Calculated properties

* Cd5S2Se2Te in P1: HSE06 directional harmonic mean hole mass ⟨1/m<sub>h</sub>*⟩⁻¹ 0.332 m₀
* Cs<sub>2</sub>HgSe<sub>2</sub> in C2/m, monoclinic, +2.4% biaxial strain in (001), no Poisson relaxation: WC directional harmonic mean hole mass ⟨1/m<sub>h</sub>*⟩⁻¹ 1.071 m₀, average in-plane normal stress (+ tensile, − compressive) 0.774 GPa
* CaPdO3 in P63/mmc, at 8 GPa: r²SCAN-L directional harmonic mean hole mass ⟨1/m<sub>h</sub>*⟩⁻¹ 2.075 m₀
* C<sub>12</sub>H<sub>6</sub>N<sub>2</sub>O<sub>2</sub>S<sub>2</sub> in P2<sub>1</sub>/c, monoclinic, under 4 GPa: r²SCAN+D3(BJ) (remark: doubtful) directional harmonic mean hole mass ⟨1/m<sub>h</sub>*⟩⁻¹ 2.595 m₀
* Cd<sub>2</sub>Hg<sub>3</sub>S<sub>4</sub>Se in Imm2, orthorhombic: r2SCAN directional harmonic mean hole mass ⟨1/m<sub>h</sub>*⟩⁻¹ 0.123 m₀
* GeBiTe<sub>3</sub> in R-3, rhombohedral: v2-sregTM directional harmonic mean hole mass ⟨1/m<sub>h</sub>*⟩⁻¹ 0.271 m₀
* C<sub>24</sub>H<sub>20</sub>Si in P-42<sub>1</sub>c, tetragonal, ε<sub>biax</sub> = -1% in the (110) plane: r²SCAN+D3(BJ) (remark: doubtful: the cell isn't fully relaxed) directional harmonic mean hole mass ⟨1/m<sub>h</sub>*⟩⁻¹ 2.644 m₀, E<sub>strain</sub> 0.106 meV atom⁻¹, average in-plane normal stress (+ tensile, − compressive) -0.111 GPa
* YAuSnS<sub>3</sub> in Cmcm, orthorhombic: WC directional harmonic mean hole mass ⟨1/m<sub>h</sub>*⟩⁻¹ 0.328 m₀
* C<sub>20</sub>H<sub>12</sub>Br<sub>2</sub>N<sub>4</sub>O<sub>4</sub> in Cc, monoclinic: mTASK directional harmonic mean hole mass ⟨1/m<sub>h</sub>*⟩⁻¹ 4.190 m₀
* Li2MgCdSb2 in P-4m2, on the lattice of Li2MgCdBi2: rMGGAC directional harmonic mean hole mass ⟨1/m<sub>h</sub>*⟩⁻¹ 0.271 m₀
* In<sub>5</sub>P<sub>2</sub>As<sub>2</sub>Sb in C2, monoclinic: TASK directional harmonic mean hole mass ⟨1/m<sub>h</sub>*⟩⁻¹ 0.134 m₀
* HgZn<sub>3</sub>S<sub>4</sub> in P3m1, trigonal, +2% biaxial strain in (0001), no Poisson relaxation: PBEsol directional harmonic mean hole mass ⟨1/m<sub>h</sub>*⟩⁻¹ 0.362 m₀, E<sub>strain</sub> 7.903 meV atom⁻¹, average in-plane normal stress (+ tensile, − compressive) 2.949 GPa
* BaAsO<sub>3</sub> in Fm-3m, cubic: SCAN+rVV10 (remark: doubtful) directional harmonic mean hole mass ⟨1/m<sub>h</sub>*⟩⁻¹ 0.622 m₀
* monoclinic disilver carbonate, under uniaxial strain of +0.75% in the [100] direction: r2SCAN (remark: doubtful) directional harmonic mean hole mass ⟨1/m<sub>h</sub>*⟩⁻¹ 1.142 m₀
* Na<sub>2</sub>InGaSe<sub>4</sub> in I-4, tetragonal: AM05 directional harmonic mean hole mass ⟨1/m<sub>h</sub>*⟩⁻¹ 0.535 m₀
* CdHg<sub>3</sub>S<sub>4</sub> in P-43m, cubic, in the MgHg<sub>3</sub>S<sub>4</sub> lattice: r2SCAN (remark: doubtful: the gap is so narrow that the bands may be inverted) directional harmonic mean hole mass ⟨1/m<sub>h</sub>*⟩⁻¹ 0.093 m₀